Calculated properties

We ran TM on HfMn₃Ga₈ (P3m1) (P = 1.5 GPa) and found that its density of states within about 0.4 eV of the Fermi level is 0.459 states/eV per atom, its spin polarisation near the Fermi level is -6.90 % and its largest spin moment on one atom is 3.625 μB.
When TaMnNiRh (I-4m2) ([001] axis strained uniaxially by +0.75%) is calculated with DFT (r2SCAN), the density of states within about 0.4 eV of the Fermi level is 0.715 states/eV per atom and the largest spin moment on one atom is 3.220 μB.
When cubic PuAl₃ is calculated with LDA (VWN), the density of states within about 0.4 eV of the Fermi level is 1.106 states/eV per atom and the largest spin moment on one atom is 4.886 μB.
We ran MVS on HfZrTi2Se2Te6 (Pm) and found that its density of states within about 0.4 eV of the Fermi level is 0.345 states/eV per atom.
When 5H-BaCrO₃ (lattice fixed to that of BaVO₃) is calculated with OFR2, the density of states within about 0.4 eV of the Fermi level is 0.464 states/eV per atom, the spin polarisation near the Fermi level is 98.90 % and the largest spin moment on one atom is 2.143 μB.
We ran HSE12s+SOC on RuPd₃Ir₂Si₃ (Ima2) and found that its density of states within about 0.4 eV of the Fermi level is 0.474 states/eV per atom.
When In₃AsS₃ (P2₁/m) is calculated with WC, the density of states within about 0.4 eV of the Fermi level is 0.179 states/eV per atom.
When Ni₂AgCuIn₈ (P422) is calculated with vdW-DF2, the density of states within about 0.4 eV of the Fermi level is 0.533 states/eV per atom.
We ran DFT (r2SCAN) on La₄IrO₇ (C2/m) (-4.5% [010] uniaxial strain, lateral dimensions fixed) and found that its density of states within about 0.4 eV of the Fermi level is 0.118 states/eV per atom, its energy relative to the unstrained cell is 34.04 meV/atom and its uniaxial stress, positive in tension is -16.15 GPa.
We ran DFT-LDA on Ta₂WZrSe₈ (P-6m2) and found that its density of states within about 0.4 eV of the Fermi level is 0.458 states/eV per atom.
When MnIr₃ (I4/mmm) (++− spin pattern) is calculated with DFT (PBEsol), the density of states within about 0.4 eV of the Fermi level is 0.927 states/eV per atom, the spin polarisation near the Fermi level is 4.75 %, the largest spin moment on one atom is 2.542 μB and the energy relative to the parallel start is -34.82 meV per Mn atom.
When Cr4Al11 (P-1) (at 12 GPa) is calculated with rSCAN (remark: doubtful: the cells may differ in a second way, such as a distortion that only some of them made, so their differences needn't come from the stated change), the density of states within about 0.4 eV of the Fermi level is 0.388 states/eV per atom, the spin polarisation near the Fermi level is -22.90 % and the largest spin moment on one atom is 0.998 μB.
We ran DFT (r2SCAN) on TiAg₆Al₆ (Immm) and found that its density of states within about 0.4 eV of the Fermi level is 0.336 states/eV per atom.
We ran DFT (r2SCAN) on Ti5Ga6 (Cmmm) and found that its density of states within about 0.4 eV of the Fermi level is 0.611 states/eV per atom.
We ran rMS-RPBEl on CoN (Fm-3m) and found that its density of states within about 0.4 eV of the Fermi level is 0.803 states/eV per atom.
When TaW₃SSe₇ (Cm) is calculated with r2SCAN+D3(BJ), the density of states within about 0.4 eV of the Fermi level is 0.244 states/eV per atom.